Computed values

tetragonal NbTi₂Si₂ in P4/mbm, uniaxial strain ∥ [110]: +3% by r2SCAN → DOS near E_F (about ±0.2 eV) 0.448 states/eV per atom, energy relative to the unstrained structure 11.54 meV/atom, uniaxial tensile stress (negative in compression) 7.778 GPa